At the r2SCAN level, a (011) slab of orthorhombic Hf2ZrAlN in Cmcm shows a WF of 3.72 eV. At the r2SCAN level, Y5Pd2Te2 in Cmce shows a ΔE_f of -1.10 eV per atom. At the r2SCAN+rVV10 level, a (20-21) slab of hexagonal YMgGa in P-62m shows a surface formation energy of 1.40 J/m2. At the the study of a defect (r2SCAN, against HSE06's band edges) level, the point defect Ni_i in tetragonal BeZnSi2P4 in I-4 shows a defect formation enthalpy at mid-gap E_F under the growth conditions most favourable to the defect of 1.61 eV and an energy to form the interstitial from its elemental reservoir at a mid-gap Fermi level of 1.04 eV. At the r2SCAN level, monoclinic ScNb2O6 in P2_1/c shows a volume per atom of 11.9 Å³ per atom. At the r2SCAN level, PdCu5Ga2 in P-4m2 shows a volumetric mass density of 9.29 g/cm3, a decomposition energy (negative if stable) of 35 meV/atom, a cohesion energy of 3.84 eV per atom and a total density of states (TDOS) at E_F of 0.30 per eV per atom. At the the study of a defect in DD-RSH-CAM (with r2SCAN+rVV10's lattice and size correction) level, the point defect V_Se in orthorhombic HoSeBr in Pmmn (remark: 4f levels left out) shows a deepest defect level from the nearest band edge (DD-RSH-CAM) of 1.37 eV and a donor ionization energy of the anion vacancy relative to the conduction band edge from DD-RSH-CAM of 0.84 eV. According to r2SCAN, hexagonal Ti4C3Bi in P6_3/mmc has a net magnetization of 0.00 μB/atom. At the r2SCAN level, RbNa8Ag4 in I4/mmm shows a rigidity modulus of 7 GPa and a Young's modulus (Y) of 18 GPa. According to an optimally tuned hybrid with spin-orbit coupling, monoclinic CoNbO4 in C2/m has a computed E_g of 1.64 eV. According to r2SCAN, rhombohedral Y2Fe2Ni15 in R-3m has a rigidity modulus of 87 GPa and a Young's modulus (Y) of 223 GPa. At the r2SCAN+rVV10 level, Cu2SiTe3 in Imm2 shows a weighted surface energy of the Wulff shape of 0.499 J/m2, a fractional area of the dominant set of symmetry-equivalent faces on the Wulff polyhedron of 21 %, a flatness of the minimum-surface-energy crystal shape of 1.05, a degree of elongation of the equilibrium particle shape of 1.04, a Wadell sphericity of the Wulff polyhedron of 0.94 and an E_form (5 nm NP) of 0.014 eV per atom.